Calculated properties

CuIn2S3I [Cm, no. 8] | HSE06 | computed band gap Eg 1.52 eV
Ca5ZnO6 [C2/m] | HSE06 | computed band gap Eg 5.13 eV
Hf6C5(10-1) surface [C2/m, no. 12] | r2SCAN | γ_surf 2.01 J m-2
K2NaAlP2 [Ibam], (010) surface | r2SCAN+rVV10 | χ (semilocal DFT) -0.14 eV | ionisation energy I at the semilocal level 2.00 eV